Computed values

r2SCAN+U shifted to the HSE06 gap predicts that IrCoSr<sub>2</sub>O<sub>6</sub> (space group P-1, #2) has a n<sub>∞</sub> of 2.77, a clamped-ion dielectric permittivity ε(∞) of 7.65, an index of refraction at 589 nm of 2.62, a double refraction at long wavelengths of 0.158, a Δn at 589 nm of 0.264 and an energy at which direct absorption first reaches 1 per micrometre of 1.54 eV. r2SCAN+rVV10 shifted to the HSE06 gap gives C11H18O3S2 (space group P21) a n<sub>∞</sub> of 1.68, a clamped-ion dielectric permittivity ε(∞) of 2.81, an index of refraction at 589 nm of 1.69, a double refraction at long wavelengths of 0.035, a Δn at 589 nm of 0.036 and an Abbe's number of 52. r2SCAN+rVV10 shifted to the HSE06 gap gives InLiNa<sub>2</sub>Br<sub>4</sub> (space group Cmcm, #63) a n<sub>∞</sub> of 1.89, a clamped-ion dielectric permittivity ε(∞) of 3.56, an index of refraction at 589 nm of 1.95, a double refraction at long wavelengths of 0.024, a Δn at 589 nm of 0.026 and an Abbe's number of 19. r2SCAN+rVV10 shifted to the HSE06 gap gives NH<sub>4</sub>VO<sub>3</sub> (space group Pbcm, #57) a n<sub>∞</sub> of 1.89, a clamped-ion dielectric permittivity ε(∞) of 3.56, an index of refraction at 589 nm of 1.93, a double refraction at long wavelengths of 0.143, a Δn at 589 nm of 0.148 and an Abbe's number of 26. In experiments on it, the refractive index is 1.9 (at 589 nm, middle principal value). r2SCAN shifted to the HSE06 gap predicts that GaZn<sub>2</sub>SbO<sub>6</sub> (space group R3, #146) has a n<sub>∞</sub> of 1.97, a clamped-ion dielectric permittivity ε(∞) of 3.87, an index of refraction at 589 nm of 2.00, a double refraction at long wavelengths of 0.029, a Δn at 589 nm of 0.029 and an Abbe's number of 35. r2SCAN shifted to the HSE06 gap predicts that K2UO4 (space group I4/mmm) has a n<sub>∞</sub> of 1.83, a clamped-ion dielectric permittivity ε(∞) of 3.36, an index of refraction at 589 nm of 1.87, a double refraction at long wavelengths of 0.020, a Δn at 589 nm of 0.004 and an Abbe's number of 28. r2SCAN shifted to the HSE06 gap predicts that Np<sub>2</sub>PdBaS<sub>4</sub> (space group Cmcm, #63) has a n<sub>∞</sub> of 2.95, a clamped-ion dielectric permittivity ε(∞) of 8.69, an index of refraction at 589 nm of 3.08, a double refraction at long wavelengths of 0.200, a Δn at 589 nm of 0.142 and an energy at which direct absorption first reaches 1 per micrometre of 0.98 eV. r2SCAN shifted to the HSE06 gap predicts that TlVO<sub>9</sub>S<sub>2</sub> (space group P2<sub>1</sub>2<sub>1</sub>2<sub>1</sub>, #19) has a n<sub>∞</sub> of 1.90, a clamped-ion dielectric permittivity ε(∞) of 3.61, an index of refraction at 589 nm of 1.98, a double refraction at long wavelengths of 0.087, a Δn at 589 nm of 0.160 and an Abbe's number of 12. r2SCAN+rVV10 shifted to the HSE06 gap gives ReRb<sub>2</sub>OCl<sub>5</sub> (space group I4mm, #107) a n<sub>∞</sub> of 1.82, a clamped-ion dielectric permittivity ε(∞) of 3.32, an index of refraction at 589 nm of 1.87, a double refraction at long wavelengths of 0.057, a Δn at 589 nm of 0.071 and an energy at which direct absorption first reaches 1 per micrometre of 3.96 eV. r2SCAN shifted to the HSE06 gap predicts that SnBeTl<sub>2</sub>F<sub>6</sub> (space group P1, #1) has a n<sub>∞</sub> of 1.79, a clamped-ion dielectric permittivity ε(∞) of 3.20, an index of refraction at 589 nm of 1.84, a double refraction at long wavelengths of 0.069, a Δn at 589 nm of 0.083 and an Abbe's number of 22. r2SCAN shifted to the HSE06 gap predicts that Cd<sub>3</sub>SeF<sub>4</sub> (space group Cc, #9) has a n<sub>∞</sub> of 1.89, a clamped-ion dielectric permittivity ε(∞) of 3.55, an index of refraction at 589 nm of 1.95, a double refraction at long wavelengths of 0.015, a Δn at 589 nm of 0.013 and an Abbe's number of 17. r2SCAN shifted to the HSE06 gap+SOC predicts that RbK2TlI4 (space group P2/m) has a n<sub>∞</sub> of 1.88, a clamped-ion dielectric permittivity ε(∞) of 3.53, an index of refraction at 589 nm of 1.95, a double refraction at long wavelengths of 0.011, a Δn at 589 nm of 0.014 and an Abbe's number of 16. r2SCAN shifted to the HSE06 gap predicts that Cs2AmF8 (space group I4/mmm) has a n<sub>∞</sub> of 1.61, a clamped-ion dielectric permittivity ε(∞) of 2.59, an index of refraction at 589 nm of 1.71, a double refraction at long wavelengths of 0.010, a Δn at 589 nm of 0.023 and an energy at which direct absorption first reaches 1 per micrometre of 2.65 eV. r2SCAN+rVV10 shifted to the HSE06 gap predicts that ZnIBr (space group Ima2, #46) has a n<sub>∞</sub> of 1.94, a clamped-ion dielectric permittivity ε(∞) of 3.77, an index of refraction at 589 nm of 2.00, a double refraction at long wavelengths of 0.080, a Δn at 589 nm of 0.088 and an Abbe's number of 24. r2SCAN+U+rVV10 shifted to the HSE06 gap gives NaTiBr4 (space group P2/m) a n<sub>∞</sub> of 1.93, a clamped-ion dielectric permittivity ε(∞) of 3.74, an index of refraction at 589 nm of 2.01, a double refraction at long wavelengths of 0.146, a Δn at 589 nm of 0.188 and an Abbe's number of 15. r2SCAN shifted to the HSE06 gap predicts that ZnCd<sub>2</sub>AgF<sub>8</sub> (space group P-1, #2) has a n<sub>∞</sub> of 1.62, a clamped-ion dielectric permittivity ε(∞) of 2.63, an index of refraction at 589 nm of 1.67, a double refraction at long wavelengths of 0.137, a Δn at 589 nm of 0.199 and an Abbe's number of 11.